Simulation summary

PBE predicts that ordered Na0.5Li0.5H in P4/mmm (-1% biaxial strain in the (001) plane) (remark: doubtful) has an electron effective mass of 0.47 m_e.

PBE+rVV10L predicts that Li2PbO2 in C2/c has an electron effective mass of 0.60 m_e.

rSCAN predicts that Ag4FCl3 in P4/mmm has an electron effective mass of 0.31 m_e.

LDA predicts that ordered CuIn0.5Ga0.5O2 in C2/m (-2% uniaxial strain along [001]) has an electron effective mass of 0.46 m_e.

TPSS predicts that GeSn2N4 in P2_1/m (+3% uniaxial strain along [001]) has an electron effective mass of 0.12 m_e.

PBE+D3(BJ) predicts that ordered Hf0.5Zr0.5S2 in P-3m1 has an electron effective mass of 0.62 m_e.

r2SCAN gives LiNbS3 in R3c (-1.5% biaxial strain in the (0001) plane) an electron effective mass of 0.81 m_e.

PBEsol+D3(BJ) gives Ga3Se2S in Cm an electron effective mass of 0.13 m_e.

LDA gives ordered Sn0.25Si0.75O2 in R3m an electron effective mass of 0.77 m_e.

revPBE predicts that ordered SrZr0.5Hf0.5O3 in P4/mmm (at 8 GPa) has an electron effective mass of 0.49 m_e.

mBJ predicts that BiAlO3 in R3m has an electron effective mass of 0.36 m_e.

PBE gives vacancy-ordered double perovskite Cs2TiCl6 (remark: doubtful) an electron effective mass of 3.35 m_e.

PBEsol+D3(BJ) gives InGaAlN3 in Imm2 an electron effective mass of 0.15 m_e.

PBEsol gives AlBN2 in P3m1 (-3% biaxial strain in the (0001) plane) an electron effective mass of 0.99 m_e.

PBE gives Y2GeSiO7 in C2/m (-3% uniaxial strain along [100]) an electron effective mass of 0.50 m_e.

LDA predicts that SnSSe in Cm (-2% biaxial strain in the (001) plane) has an electron effective mass of 0.33 m_e.

r2SCAN gives ordered Mg0.2Zn0.8O in C2/m (-1.5% biaxial strain in the (001) plane, other dimensions held) an electron effective mass of 0.26 m_e.

PBEsol gives scheelite-type ThGeO4 (+1.5% biaxial strain in the (001) plane, other dimensions held) an electron effective mass of 0.54 m_e.

LDA gives ordered Sc0.5In0.25Al0.25N in Pmmm (at 5 GPa) an electron effective mass of 0.24 m_e.

rSCAN predicts that ordered InGa0.5Al0.5O3 in P-6m2 (+2% biaxial strain in the (11-20) plane, other dimensions held) has an electron effective mass of 0.24 m_e.

PBEsol predicts that ordered In0.4Ga0.6N in C2 (-3% uniaxial strain along [010]) has an electron effective mass of 0.08 m_e.

PBE gives ordered Sn0.2Si0.8C in I-4m2 (-0.75% biaxial strain in the (100) plane) (remark: doubtful) an electron effective mass of 0.30 m_e.

r²SCAN+rVV10 gives Ga5InN6 in P3m1 (+0.5% biaxial strain in the (0001) plane) an electron effective mass of 0.16 m_e.

PBE+D3(BJ) gives Ba2PbSnF8 in P4mm an electron effective mass of 0.64 m_e.